gas-phase DEA reaction CoHCl + e⁻ → CoH + Cl⁻ by B2GP-PLYP-D3(BJ)//ωB97X-D3(BJ) (remark: not checked against measurements; spin-contaminated; an electronic state is unsure) → thermodynamic threshold energy at 0 K 0.95 eV
gas-phase ion-pair formation e⁻ + GaMe2(OH) → GaMe2⁺ + OH⁻ + e⁻ by CCSD(T)//ωB97X-D3(BJ) (remark: not checked against measurements) → thermodynamic threshold energy at 0 K 8.94 eV
gas-phase ion-pair formation e⁻ + ZnMe(CF3) → Zn(CF3)⁻ + CH3⁺ + e⁻ by B2GP-PLYP-D3(BJ)//ωB97X-D3(BJ) (remark: not checked against measurements) → thermodynamic threshold energy at 0 K 11.14 eV
gas-phase dissociative electron attachment e⁻ + CuEt → Cu + C2H5⁻ by ωB97M-V//ωB97X-D3(BJ) (remark: not checked against measurements) → thermodynamic threshold energy at 0 K 2.44 eV
gas-phase dissociative electron attachment e⁻ + InMe(NMe2)2 → InMe(NMe2)⁻ + NMe2 by PBE0-D3(BJ)//ωB97X-D3(BJ) (remark: not checked against measurements) → thermodynamic threshold energy at 0 K 0.78 eV
the gas-phase dissociative ionization e⁻ + SiF2(OMe) → SiF2⁺ + OCH3 + 2 e⁻ by CCSD(T)//ωB97X-D3(BJ) (remark: not checked against measurements) → thermodynamic threshold energy at 0 K 13.65 eV
gas-phase dissociative ionization e⁻ + Ru(EtCp)2 → Ru(EtCp)⁺ + EtCp + 2 e⁻ by ωB97M-V//ωB97X-D3(BJ) (remark: not checked against measurements) → thermodynamic threshold energy at 0 K 11.43 eV
gas-phase electron-impact dissociative ionization e + CF₂CFCF₂ → CF₂CFCF⁺ + F + 2e, parent molecule: pentafluoroallyl radical by CCSD(T)//ωB97X-D3(BJ) (remark: not checked against measurements) → thermodynamic threshold energy at 0 K 13.41 eV